Computed values

Rb3Na2Br5 (#139), P = 2 GPa
functional: PBE+D3(BJ)
remark: doubtful: the cell isn't fully relaxed
volume: 32.4 Å³/atom

CsInS2 (I4/mcm)
functional: PBEsol
elastic Debye temperature: 183.3 K

CsHgAs3O6 (#146)
functional: HSE06@PBE
calculated smallest direct gap: 3.069 eV

SnCO4 (P4/nbm)
functional: MACE-MPA-0 (machine-learned potential)
formation energy: -1.11 eV/atom

manganous pyrophosphate (#14), biaxially strained by +1.6% in the (001) plane, cell otherwise fixed
functional: RPBE
remark: not the ground state
net magnetic moment: 0.91 μB/atom

In2Ga4As5Sb (#156), uniaxial strain ε = +2% along [11-20]
functional: PBE+D3
energy relative to the unstrained cell: 2.505 meV/atom
uniaxial stress, positive in tension: 1.540 GPa

Al2PAs (#156), +1.2% shear deformation between [1-100] and [0001]
functional: LDA
remark: doubtful
mean electron effective mass: 0.32 m_e

WTiO4 (#65)
functional: PET-OMat-S (machine-learned potential)
remark: doubtful: it relaxed to a cell whose proportions differ from the given one's by over 8%
volume: 11.5 Å³/atom